Computed values

| Formula | Method | Hirshfeld partial charge on the Mo atom of the first reactant [e] | r(Si-N) for the reacting bond of reactant 2 [Å] | Mayer bond order (MBO) of the reactive Si–N bond in the second reactant | Hirshfeld charge on Si in the second reactant [e] |
|---|---|---|---|---|---|
| the gas-phase addition MoOCl4 + SiH3N(CH3)2 → Mo(N(CH3)2)(SiH3O)Cl4 | ωB97X-D3(BJ) | 0.82 | 1.72 | 1.11 | 0.34 |